- GaAlB2Sb4 (space group Cm): PBEsol Voigt–Reuss–Hill shear modulus 44.96 GPa, VRH-averaged elastic modulus E 111.6 GPa, Poisson's ratio (Voigt–Reuss–Hill average) 0.241, empirically estimated Vickers hardness 6.788 GPa, polycrystalline longitudinal sound velocity 4.895 km s⁻¹, transverse elastic wave velocity in the polycrystal 2.858 km s⁻¹